Calculated properties

At the r2SCAN meta-GGA level, a Ga atom (neighbours O at 1.82, 1.84 and 1.86 Å; H at 1.60 Å; nearest metal Ga at 3.09 Å; 1.6 Å from the defect) at an O vacancy holding one H (charge +1; as H on metal; the missing O was bonded to 2 In and 1 Ga; nearest metals Ga at 1.8 Å, In at 2.3 Å, In at 2.4 Å, Ga at 3.3 Å and In at 3.4 Å) in low-density a-InGaZnO4 (ρ = 5.24 g/cm³) (remark: such values missed their lab check; a learned potential made the glass) shows a C_Q(⁷¹Ga) of 15.2 MHz and a ηQ of 0.89.
According to LAK on r²SCAN geometries, a Ga atom (neighbours O at 1.84, 1.86 and 1.89 Å; H at 1.52 Å; nearest metal In at 3.05 Å; 1.52 Å from the defect) at an O vacancy holding one H (charge -1; as H on metal; the missing O was bonded to 2 In and 2 Ga; nearest metals In at 1.5 Å, Zn at 1.7 Å, In at 2.3 Å, Ga at 2.8 Å and Ga at 3.7 Å) in amorphous In-Ga-Zn oxide (In:Ga:Zn = 4:2:3) (remark: such values missed their lab check; a learned potential made the glass; metals trap two of the electrons, and in HSE06 such forms are almost never as stable as charge +1) has a C_Q(⁷¹Ga) of -25.9 MHz and a ηQ of 0.37.
At the r2SCAN meta-GGA level, a Ga atom (bonded to 4 O at 1.81 to 1.86 Å) in amorphous mixed oxide of indium, gallium and zinc in the atomic proportions 2:2:1 (defect-free, melt-quenched sample 8) (remark: such values missed their lab check; a learned potential made the glass) shows a C_Q(⁷¹Ga) of 10.4 MHz and a ηQ of 0.19.
According to r2SCAN meta-GGA, a Ga atom (bonded to 5 O; to 4 O without the defect; 3.32 Å from the defect) at an O vacancy holding one H (charge +1; as H on metal; the missing O was bonded to 3 Ga; nearest metals Ga at 2.0 Å, Ga at 2.2 Å, Ga at 2.7 Å, Ga at 3.0 Å and Ga at 3.3 Å) in amorphous In-Ga-O with In:Ga = 1:5 (remark: such values missed their lab check; a learned potential made the glass; includes a lasting rearrangement of the glass) has a C_Q(⁷¹Ga) of 13.4 MHz and a ηQ of 0.85.
At the LAK on r²SCAN geometries level, a Ga atom (bonded to 4 O; 3.53 Å from the defect) at an O vacancy (charge +2; the missing O was bonded to 3 Ga; nearest metals Ga at 1.7 Å, Ga at 2.0 Å, Ga at 2.0 Å, Ga at 3.0 Å and Ga at 3.5 Å) in Ga2O3 in the amorphous phase (remark: such values missed their lab check; a learned potential made the glass; includes a lasting rearrangement of the glass) shows a C_Q(⁷¹Ga) of 23.8 MHz.
According to HSE06 on r²SCAN geometries, a Ga atom (with a share of the trapped electrons; neighbours O at 1.83, 1.88 and 1.89 Å; nearest metal In at 2.57 Å; 2.67 Å from the defect) at an O vacancy holding one H (charge -1; as H on metal; the missing O was bonded to 2 Ga and 1 Zn; nearest metals Zn at 1.9 Å, Ga at 2.0 Å, Ga at 2.7 Å, Ga at 3.2 Å and In at 3.4 Å) in amorphous mixed oxide of indium, gallium and zinc in the atomic proportions 1:3:2 (remark: such values missed their lab check; a learned potential made the glass; metals trap two of the electrons, and in HSE06 such forms are almost never as stable as charge +1) has a C_Q(⁷¹Ga) of -15.9 MHz and a ηQ of 0.52.
According to LAK on r²SCAN geometries, a Ga atom (bonded to 4 O; to 5 O without the defect; 2.43 Å from the defect) at an O vacancy holding one H (charge +1; as H on metal; the missing O was bonded to 2 In, 1 Ga and 1 Zn; nearest metals Zn at 1.9 Å, In at 2.2 Å, Ga at 2.4 Å, In at 2.6 Å and Zn at 3.1 Å) in amorphous mixed oxide of indium, gallium and zinc in the atomic proportions 2:1:2 (remark: such values missed their lab check; a learned potential made the glass) has a C_Q(⁷¹Ga) of -25.1 MHz.
At the HSE06 on r²SCAN geometries level, a Ga atom (bonded to 4 O at 1.82 to 2.01 Å) in amorphous In-Ga-Zn oxide (In:Ga:Zn = 3:2:1) (defect-free, quenched sample 1) (remark: such values missed their lab check; a learned potential made the glass; the sign means little, as η is near 1) shows a C_Q(⁷¹Ga) of 24.0 MHz.